Computed values

According to HSE06 hybrid DFT, tetragonal NbNi (P4/nmm) has a mean atomic volume of 14.3 A^3/atom.
According to r2SCAN meta-GGA, NaSr2InBr6 (R3) has a relative permittivity ε_r (electronic contribution, averaged over directions) of 3.082, a mean long-wavelength refractive index of 1.756 and an extraordinary minus ordinary refractive index of -0.024.
At the PET-MAD-S 1.6 (machine-learned potential) level, monoclinic Cd₃Zn₂STe₄ (Cm) shows a mean atomic volume of 30.3 A^3/atom.
At the HSE06 hybrid DFT level, trigonal CdSnF₆ (P312) (on the lattice of MgSnF6) shows a theoretical smallest valence-to-conduction band gap at the same k-point of 6.569 eV.
At the r2SCAN meta-GGA level, Ba2GaSbO6 (Fm-3m) (remark: without LO-TO splitting) shows a top zone-centre optical mode of 729 cm-1.
According to HSE06 hybrid DFT, trigonal MgZn₃SSe₃ (P3m1) (remark: doubtful: it includes the strain energy of another functional's geometry) has an E_f of -1.00 eV per atom.
According to r2SCAN+D3(BJ)-ATM, RaSr2Se3 (P-3m1) has a hole effective mass m_h* harmonically averaged over directions of 0.553 m₀.
According to SG4, Ti3Ta2Zn (Cmmm) (remark: doubtful: it includes the strain energy of another functional's geometry) has an E_f of 0.01 eV per atom.